Calculated properties

Task: estimate the r2SCAN ΔSCF on r2SCAN+rVV10 geometries result for a C atom (in C6H14NSi; bonded to 2 H, N and C; one of 2 alike) of the adsorbed product of the step O-H* + SiMe3(NC4H8) → O-SiMe2(NC4H8)* + CH4 on a-SiO₂ functionalized with OH at 4.1 groups/nm² (θ = 0.69 nm⁻²) (remark: not checked against measurements; one small patch, and a learned potential made the glass; the surface is metastable, as it has a lower form; the product may have lower forms).
Answer: core-level C 1s binding-energy shift (relative to C bonded to 2 H, N and C in gaseous SiMe3(NC4H8)) 0.00 eV, initial-state part of the C 1s shift (relative to C bonded to 2 H, N and C in gaseous SiMe3(NC4H8)) 0.85 eV and final-state (screening) part of the C 1s shift (relative to C bonded to 2 H, N and C in gaseous SiMe3(NC4H8)) -0.85 eV